When Ga on Si's site next to interstitial H in zinc-blende SiGe (space group F-43m) (an ordered alloy, charge 0, Cs symmetry) is calculated with PBEsol at r²SCAN's lattice, the bond length H-Ge (at the defect, 64-site cell, one k-point) is 1.609 Å.

When Ge on Al's site next to interstitial H in alpha-Al2O3 (space group R-3c) (charge -1, C3 symmetry) is calculated with HSE06 at r²SCAN's lattice, the bond length H-Ge (at the defect) is 1.477 Å.